Simulation summary

reaction [Ru(H2O)6]³⁺ + C6H8N3O2⁻ ⇌ [Ru(C6H8N3O2)(H2O)3]²⁺ + 3 H2O in aqueous solution, ligand, in any protonation state: L-histidinate by PBE0-D3(BJ)/SMD//B3LYP-D4 with 12 explicit outer waters (remark: the same calculation in ωB97M-V/SMD missed its lab check; the method's mean absolute error on like measurements is 2.2 log units) -> log10 of the binding constant at 25 °C 27.6